DFT results

Within HSE06, Y$_4$C$_7$ (#14) is found to have a computed direct band gap of 0.65 eV and a bandgap calculated with spin–orbit coupling (SOC) of 0.27 eV.